Within r2SCAN, Mg2GeSe4 [I-42m] (remark: without LO-TO splitting) is found to have an ω_max(Γ) of 290 cm-1.

Within WC, rhombohedral PdPtH₆ [R-3] is found to have an average volume per atom of 7.9 Å³ per atom.

trigonal PbCdSnS₃ [P3m1] was studied in HSE06, where its computed minimum direct energy gap equals 0.933 eV.

Within PBEsol, tetragonal MgAg₂SiSe₄ [I-4] is found to have a ΔHf of -0.48 eV/atom.

tetragonal HfAgZnIn [P4mm] was studied in HSE06, where its min. optical phonon freq. at Γ (imag. as negative) equals 77.80 cm-1.

rhombohedral Ta₂V₃Ni [R-3m] was studied in PBEsol, where its min. optical phonon freq. at Γ (imag. as negative) equals 131.5 cm-1, its ρph(300 K) in the ab plane equals 49.88 μΩ-cm, its c-axis electron-phonon resistivity at room temperature equals 52.65 μΩ-cm, its electron-phonon mass enhancement parameter λ equals 0.597 and its electron mean free path at room temperature equals 2.143 nm.

orthorhombic ordered Mg₀.₇₅Zn₀.₂₅O [Pmm2] (under an applied pressure of 16 GPa) was studied in r2SCAN, where its longest Mg bond length in the first coordination shell equals 2.049 Å and its ΔV/V equals -8.675 %.

monoclinic ordered Cd₀.₆Zn₀.₄S₀.₂Te₀.₈ [Cm] (under biaxial strain of -3.6% in the (010) plane) was studied in HSE06, where its longest Te bond length in the first coordination shell equals 2.799 Å and its strain along the (010) plane normal equals 3.237 %.

rhombohedral Sc₂BiSe [R-3m] was studied in r2SCAN, where its min. optical phonon freq. at Γ (imag. as negative) equals 119.4 cm-1.

Within SCAN, rhombohedral Hf₂ZnAl₃ [R-3m] (remark: doubtful: it includes the strain energy of another functional's geometry) is found to have a ΔHf of -0.50 eV/atom.

Within PBEsol, cubic LiAu₂Si [Fm-3m] is found to have a B0 of 111 GPa.

monoclinic ordered CuGa₀.₅Al₀.₅OSe [C2] was studied in HSE06, where its ΔHf equals -1.08 eV/atom.

tetragonal Ti₂Se [P4/nmm] (in the unit cell of Zr₂Se) was studied in PBEsol, where its average DOS within approximately ±0.2 eV of the Fermi level equals 0.688 states/eV per atom, its free-carrier plasma energy averaged over all directions equals 2.443 eV, its Drude plasma frequency for light polarized in the basal plane equals 2.927 eV, its c-axis Drude plasma frequency equals 0.881 eV, its orientationally averaged ρλ figure of merit equals 23.07 10⁻¹⁶ Ω m² and its basal-plane ρλ equals 16.19 10⁻¹⁶ Ω m².

Within optB88-vdW, tetragonal Ti₄Al [I4/m] (in the unit cell of Zr₄Al) is found to have an average DOS within approximately ±0.2 eV of the Fermi level of 1.480 states/eV per atom, a spin polarization P close to the Fermi level of 11.16 % and a largest single-site spin moment (m_max) of 0.157 μ_B.

Within PBEsol, rhombohedral ordered In₀.₇₅Al₀.₂₅P [R3m] (strained +2.25% in shear between [11-20] and [0001]) (remark: without LO-TO splitting) is found to have an ω_max(Γ) of 429 cm-1.

Within HSE06, monoclinic ordered PbGe₀.₂₅Sn₀.₇₅ [P2] is found to have an average volume per atom of 36.7 Å³ per atom.

Within PBEsol on HSE06 bands + SOC, trigonal GeGaAsS [P3m1] is found to have a μn (directional avg., T = 300 K) of 517.3 cm² V⁻¹ s⁻¹, a 300 K electron mobility parallel to the basal plane of 509.3 cm² V⁻¹ s⁻¹, a c-axis electron mobility μn (300 K) of 533.3 cm² V⁻¹ s⁻¹, a hole mobility at room temperature averaged over x, y and z of 173.9 cm² V⁻¹ s⁻¹, a hole mobility perpendicular to the c axis at room temperature of 64.22 cm² V⁻¹ s⁻¹ and a hole mobility along the c axis at room temperature of 393.4 cm² V⁻¹ s⁻¹.

orthorhombic CdZn₂S₂Te [Imm2] was studied in HSE06, where its computed minimum direct energy gap equals 1.616 eV.

orthorhombic Ta₂CoP [Amm2] was studied in SevenNet-0 (machine-learned potential) (remark: doubtful: it relaxed to a cell whose proportions differ from the given one's by over 8%; without LO-TO splitting), where its ω_max(Γ) equals 338 cm-1.

tetragonal WRu₄Al₃ [I4/mmm] (uniaxially strained by -2.25% along [100], zero transverse strain) was studied in r²SCAN+D3(BJ), where its average DOS within approximately ±0.2 eV of the Fermi level equals 0.279 states/eV per atom and its stress along the uniaxial loading direction (positive for tension) equals -10.91 GPa.

Within r²SCAN+SOC, orthorhombic TaW₄N₅ [Amm2] is found to have a ΔHf of -0.37 eV/atom.

Within PBEsol, Ti2TaVC2 [Cm] is found to have a min. optical phonon freq. at Γ (imag. as negative) of 158.5 cm-1.

Within HSE06, monoclinic Ba₂AuIn₃ [Cm] (under biaxial strain of +1.5% in the (001) plane) is found to have an average volume per atom of 31.9 Å³ per atom.

tetragonal CaAg₂TiS₄ [I-4] was studied in MACE-MPA-0 (machine-learned potential), where its average volume per atom equals 25.4 Å³ per atom.